Calculated properties

| Compound | Symmetry | Functional | Remark | Transverse elastic wave velocity in the polycrystal [km/s] | θD^el [K] | measured |
|---|---|---|---|---|---|---|
| TiPdSi | P63mc | HSEsol | - | 3.391 | 460.5 | - |
| Fe7InCN | P42/mmc | MACE-MPA-0 (machine-learned potential) | - | 3.346 | 497.3 | - |
| Mn₈FeCoZn₂ | I4/mmm, #139 | GGA-PBEsol | not the ground state; doubtful | 3.606 | 534.1 | - |
| Li2MgI4 | Imma | PET-MAD-S 1.6 (machine-learned potential) | - | 1.802 | 190.7 | - |
| MoPt2-type VPt₂ | - | r²SCAN | - | 2.692 | 368.0 | - |
| U₂PtC₂ | I4/mmm, #139 | GGA-PBEsol | - | 1.897 | 258.0 | - |
| LaIrSbO₆ | P3̄1m, #162 | MACE-MPA-0 (machine-learned potential) | - | 2.466 | 339.0 | - |
| Fe₃Ni | R3̄m, #166 | r²SCAN | - | 3.232 | 476.6 | - |
| Ga₄Al₂As₃P₃ | P3m1, #156 | GGA-PBEsol | - | 3.311 | 393.9 | - |
| LuFeSi | P4/nmm, #129 | GGA-PBEsol | - | 2.740 | 358.7 | - |
| cadmium metastannate (CdSnO₃) | R3̄c, #167 | GGA-PBEsol | - | 3.025 | 436.1 | CdSnO3 (perovskite structure, Pnma): transverse speed of sound = 3.38 km/s (polycrystal) |
| ScIn₃S₆ | R3̄, #148 | PET-MAD-S 1.6 (machine-learned potential) | - | 2.556 | 305.1 | - |